Computed values

We ran LDA on Si4GeC2Sn (space group Pm, no. 6) (ordering with Pm symmetry, 57% of pairs unlike) (remark: doubtful: it includes the strain energy of another functional's geometry) and found that its total energy minus that of the Pm configuration in which 71% of pairs are unlike is 51.09 meV/atom.